PBE run on Au7Ni (Fm-3m, cubic) finished: lowest zone-centre optic mode frequency (negative when imaginary) = 34.69 cm-1
PBE run on pre-perovskite lead titanate (I4/m, tetragonal), +2% isotropic strain within the (001) plane finished: computed direct gap Eg,dir = 2.317 eV